First-principles data

formula  system  theory  remark  electronic adsorption energy ΔE$_{ads}$, exothermic negative [eV]
EtSH adsorbed on α-cristobalite SiO2(101) with 4.9 Si-CH3 per nm²  associative (non-dissociative) adsorption at 0.61 nm⁻²  r2SCAN+rVV10  not checked against measurements  -0.33